Calculated properties

crystal & symmetry & case & method & remark & result \\
\hline
amorphous Ga-Zn oxide (Ga:Zn = 2:1) & - & O atom (bonded to 2 Ga and 1 Zn; 3.89 Å from the defect) at an O vacancy holding one H (charge -1; as H on metal; the missing O was bonded to 3 Ga; nearest metals Ga at 1.4 Å, Ga at 1.6 Å, Ga at 2.2 Å, Ga at 3.4 Å and Zn at 3.4 Å) & DFT-r2SCAN & such values missed their lab check; a learned potential made the glass; metals trap two of the electrons, and in HSE06 such forms are almost never as stable as charge +1 & nuclear quadrupole coupling constant C_Q of ¹⁷O 6.03 MHz; ηQ 0.22 \\
Al_3 cluster on an h-BN monolayer & - & before reaction with the surface & r²SCAN+rVV10 & this method missed its lab check & energy of the heaped or upright form less the flat-lying form -0.05 eV \\
gas-phase reaction W(NH2)5 → W(NH2)4 + NH2 & - & - & a collision-limit estimate on CCSD(T)//PBE0-D3(BJ) & not checked against measurements; a ground state's spin is unsure & upper limit of log10 k∞ (k∞ in s⁻¹) at 200 °C -19.3; upper limit of log10 k∞ (k∞ in s⁻¹) at 300 °C -13.0; upper limit of log10 k∞ (k∞ in s⁻¹) at 400 °C -8.5 \\
an isolated pair of neutral Ge and Rh atoms & - & lowest electronic state found, classical scattering by the repulsive part of the potential, by centre-of-mass energy & scalar-relativistic PBE0 & not checked against measurements & diffusion cross section at 100 eV 4.31 Å²; diffusion cross section at 300 eV 2.78 Å²; diffusion cross section at 1000 eV 1.51 Å²; diffusion cross section at 3000 eV 0.810 Å² \\
beta-silicon nitride & P6_3/m & interstitial N (N_i), charge +2, spin 1/2, about Cs symmetry, nucleus: Si with 4 N at 1.67 to 1.74 Å, 1.74 Å from the atom with the most spin & DFT-HSE06 & - & local spin population from Voronoi analysis -0.002 electrons; PAW-sphere s spin population of the atom -0.001 electrons; p-projected spin magnetization within the atom's PAW sphere -0.005 electrons \\
cubic Ir (iridium) & Fm-3m & H_i-O_Ir defect pair (O off-center), supercell: 108 sites, separation: 5.18 Å, shared host neighbors: none, Ir neighbors: 6 for H, 3 for O & DFT-r2SCAN & not checked against measurements; may include binding to the vacancy beside O & pair binding energy (positive when binding is favorable) 0.025 eV \\
SiO2 glass of ordinary density modelled by the bond-switching method & - & one CH4 molecule, energetically preferred site in one glass model, centered 3.25 Å from the nearest atom of the unperturbed network, closest approach H–O at 2.41 Å, guest at rest & r²SCAN+rVV10 & the glass is a bond-switching model & sum of the net Bader charges of the molecule's atoms 0.00 e; longest molecular bond length 1.092 Å; largest shift in position of a host atom 0.07 Å; glass-network distortion energy ΔE_dist 0.01 eV \\
cadmium–xenon neutral-atom pair in isolation & - & in the lowest electronic state located & scalar-relativistic r²SCAN & - & excitation energy from the lowest to the next electron configuration found at 0.5 Å 0.86 eV; excitation energy from the lowest to the next electron configuration found at 0.6 Å 0.18 eV; excitation energy from the lowest to the next electron configuration found at 0.7 Å 0.78 eV; excitation energy from the lowest to the next electron configuration found at 0.8 Å 0.01 eV; excitation energy from the lowest to the next electron configuration found at 0.9 Å 0.49 eV \\
a-In–Ga–Zn–O with cation ratio In:Ga:Zn = 3:1:2 & - & O atom (bonded to 3 In and 1 Zn at 1.98 to 2.23 Å), non-defective cell, melt-quench realization 1 & DFT-r2SCAN & such values missed their lab check; a learned potential made the glass & nuclear quadrupole coupling constant C_Q of ¹⁷O 2.22 MHz; ηQ 0.50 \\
reaction Ru(acac)3(g) + 3 HCHO(g) → Ru(s) + 27/4 C2H4(g) + 9/2 CO2(g) & - & acac: acetylacetonate & r²SCAN+rVV10//rev-vdW-DF2 & this method missed its lab check, putting depositions too far uphill & electronic contribution to the reaction energy 1.37 eV; Gibbs reaction energy at 200 °C, all gases at 1 bar each -4.20 eV; Gibbs reaction energy at 300 °C, all gases at 1 bar each -5.28 eV; Gibbs reaction energy at 400 °C, all gases at 1 bar each -6.34 eV \\
unsupported (110) nanosheet comprising 8 cationic layers of orthorhombic Pca21-ZrO2 & - & P ∥ c, 3 NH3(ads) per face, 37 Å² cell & r²SCAN+rVV10 & not checked against measurements; some molecules are loosely bound and turn easily; sensitive to the arrangement of H & absolute electrostatic potential energy difference between the vacuum regions on either side of the slab 0.00 eV; IP − IP_bare (each from the bulk valence band edge and averaged over both faces) -0.67 eV \\
amorphous Ga-Zn oxide (Ga:Zn = 1:1) & - & Ga atom (neighbours O at 1.84, 1.86, 1.89 and 1.97 Å; nearest metal Zn at 3.02 Å; 2.04 Å from the defect) at an O vacancy (charge +2; the missing O was bonded to 2 Ga and 1 Zn; nearest metals Ga at 1.9 Å, Ga at 2.0 Å, Zn at 2.2 Å, Zn at 3.1 Å and Ga at 3.2 Å) & LAK on r²SCAN geometries & such values missed their lab check; a learned potential made the glass & ⁷¹Ga quadrupole coupling constant (C_Q) 33.1 MHz; ηQ 0.29 \\
cubic GaSb (gallium antimonide) & F-43m & substitutional Sc solute on the Ga site at a coherent (111) twin boundary, rotational twin, charge state 0 & HSE06 on r²SCAN geometries & not checked against measurements & segregation energy at the site closest to the fault plane (negative = bound) -0.053 eV \\
bare Si(100), with buckled dimers (p(2×2)) & - & methylsilane adsorbed, 1.18 nm² cell & transition-state theory on HSE06-D3(BJ)//r²SCAN+rVV10 & not checked against measurements & Arrhenius E_des for intact molecular desorption at 250 °C 0.65 eV; log10(k_des/s⁻¹) for molecular desorption at 150 °C 7.9; log10(k_des/s⁻¹) for molecular desorption at 250 °C 9.4; log10(k_des/s⁻¹) for molecular desorption at 350 °C 10.4; log10(k_des/s⁻¹) for molecular desorption at 450 °C 11.1 \\
clean copper (111) surface & - & pinacolborane adsorbed, 0.88 nm² surface unit cell & transition-state theory on optB88-vdW//r²SCAN+rVV10 & not checked against measurements & Arrhenius E_des for intact molecular desorption at 250 °C 0.53 eV; log10(k_des/s⁻¹) for molecular desorption at 150 °C 10.2; log10(k_des/s⁻¹) for molecular desorption at 250 °C 11.4; log10(k_des/s⁻¹) for molecular desorption at 350 °C 12.2; log10(k_des/s⁻¹) for molecular desorption at 450 °C 12.8 \\
the gas-phase reaction Sc(C5Me5)3 → Sc(C5Me5)2 + C5Me5 & - & - & r²SCAN-D4//PBE0-D3(BJ) & not checked against measurements & bond dissociation enthalpy (BDE) at 298 K 116.5 kJ/mol \\
a-InGaZnO4 cooled at a rate of 270 × 10¹² K/s & - & O atom (bonded to 3 In; 3.17 Å from the defect) at an O vacancy holding two H (charge 0; as two H on metals; the missing O was bonded to 2 In, 1 Ga and 1 Zn; nearest metals Ga at 1.8 Å, In at 2.2 Å, In at 2.3 Å, Zn at 2.3 Å and In at 3.6 Å) & DFT-r2SCAN & not checked against measurements; a learned potential made the glass; with the core hole its sign may differ & ΔEB(O 1s, initial state) with respect to the pristine-film O average -0.52 eV; initial-state oxygen 1s core-electron binding energy minus that of the same atom without the defect 0.06 eV \\
gaseous SbClBr⁻ & - & triplet, anion of: bromochloroantimony & PBE0-D3(BJ)//ωB97X-D3(BJ) & a ground state's spin is unsure & E(singlet) − E(triplet) 0.06 eV \\
monoclinic HfZrO4 (HZO) & P2_1 & substitutional B on the Zr site (B_Zr), alloy with ordered site occupancies & DD-RSH-CAM & this method missed its lab check on levels & spectral width of the emission at room temperature (e⁻ capture, initial q = 0) 0.76 eV \\
interstitial H in amorphous Ga-Zn oxide (Ga:Zn = 1:5) & - & mean over sites & r²SCAN + transition-state theory & a learned potential made the glass; not checked against measurements & log10 rate constant (s⁻¹) at 100 °C for M–H → M′–H transfer over the lowest barrier, q = -1 2.7; log10 rate constant (s⁻¹) at 250 °C for M–H → M′–H transfer over the lowest barrier, q = -1 5.7; log10 rate constant (s⁻¹) at 400 °C for M–H → M′–H transfer over the lowest barrier, q = -1 7.4 \\
NH(ads) on Rh(211) & - & 1.07 nm² surface supercell & optB88-vdW//rev-vdW-DF2 & - & adsorbate formation energy averaged over the layer, 13.1 nm⁻², with chemical potentials set by NH3(g) and H2(g) 0.47 eV; adsorbate formation energy averaged over the layer, 15.0 nm⁻², with chemical potentials set by NH3(g) and H2(g) 0.56 eV; adsorbate formation energy averaged over the layer, 16.9 nm⁻², with chemical potentials set by NH3(g) and H2(g) 0.71 eV \\
gaseous 4-methylamino-3-penten-2-one (Hacnac) & - & O atom (bonded to C; accepting an H bond from N), isolated molecule & PBEsol ΔSCF on r²SCAN+rVV10 geometries & - & EB(O 1s) (E_vac = 0, calibrated to one experimental line) 536.19 eV; O 1s BE shift from O with 2 bonded H neighbors in H2O vapor -3.71 eV \\
HfO2 in the tetragonal P42/nmc structure with In replacing 6.25% of the cations, charge-balanced by vacancies on 1.56% of the O sites & - & polar-phase (111) in-plane lattice, ε∥ = +2%, this phase in its lowest-energy epitaxial orientation, single quasirandom Hf30In2O63 supercell & r²SCAN+rVV10 & the tetragonal cell is distorted, and is tetragonal only on average & ⟨Z*⟩ of In 3.52 e; ⟨Z*⟩ of Hf 5.17 e; ⟨Z*⟩ of O -2.57 e \\
CsCl-type PdAl & - & at the r2SCAN equilibrium geometry & DFT-PBEsol & - & ⟨vF⟩ 10.7 ×10⁵ m/s \\
aqueous cleavage of the Si-O bond of SiF2-O in the ring SiF2O(SiH2O)3 (a cluster model of SiO2) by HF & - & plus 3 explicit H2O, etchant conc. 1 M, proceeding associatively on a path other than the lowest found & r²SCAN-D4/SMD//B3LYP-D4 & this method missed its lab check & Gibbs free energy barrier at 25 °C (largest rise from the reactants or any preceding minimum) 43.1 kJ/mol \\
rutile germanium oxide & - & vacant O site (Va_O), charge 0, atom: Ge with 5 O at 1.90 to 1.94 Å, 1.8 Å from the defect & PBEsol ΔSCF on r²SCAN geometries & such values missed their lab check & Ge 2p core-level shift relative to the perfect crystal -0.75 eV \\
Cu in place of one Co atom 1.9 Å below the ferromagnetic Co(0001) surface & - & - & rev-vdW-DF2 & this method missed its lab check on pure metals & Cu_Co defect formation energy (μ_Cu from solid Cu, μ_Co from ferromagnetic bulk Co) 0.52 eV; segregation energy E_seg with respect to the same type of site at a depth of 4.0 Å (negative if this site is favoured) 0.08 eV \\
amorphous InGaO_x (In/Ga = 3/1) & - & O atom (neighbours Ga at 1.83 Å (which has 4 O), In at 2.10 Å (5 O), In at 2.13 Å (5 O); 3.0 Å from the defect) at an O vacancy holding one H (charge +1; as H on metal; the missing O was bonded to 3 In and 1 Ga; nearest metals Ga at 1.7 Å, In at 2.2 Å, In at 2.5 Å, Ga at 3.3 Å and In at 3.4 Å) & LAK ΔSCF on r²SCAN geometries & not checked against measurements; a learned potential made the glass; without the cell's charged background, about 0.2 eV higher per unit of positive charge & O 1s binding energy relative to the average for oxygen in the defect-free film 0.01 eV \\
hexagonal AlN (aluminum nitride) & P6_3mc & Ge solute atom at an Al lattice site near the I2 SF on (0001), charge state +1 & PBEsol on r²SCAN geometries & not checked against measurements & dopant segregation energy at the site closest to the fault plane, taken from the side of the polar fault with the lower dopant energy, negative values meaning segregation is favored 0.234 eV; dopant segregation energy at the most favorable site near the fault, taken from the side of the polar fault with the lower dopant energy, negative values meaning segregation is favored 0.010 eV \\
gas-phase ion-pair formation e⁻ + AlMe(NEt2) → Al(NEt2)⁺ + CH3⁻ + e⁻ & - & - & PBE0-D3(BJ)//ωB97X-D3(BJ) & not checked against measurements & minimum energy thermochemically required for the reaction at 0 K 9.28 eV \\
OBO* → BO* + O* on Mo(321) & - & - & r²SCAN+rVV10//rev-vdW-DF2 & not checked against measurements & ΔE_rxn (species adsorbed separately) -0.21 eV \\
a Si vacancy near the interface of SiO2 on Si(001) under 1.5% biaxial compression & - & 2.1 Å into the Si from interface 1, at a site bonded to 4 Si & HISS & one site in one model; shallow levels aren't counted & stable charge state at the Si VBM 1 e; equilibrium charge state at EF = EC in Si -1 e \\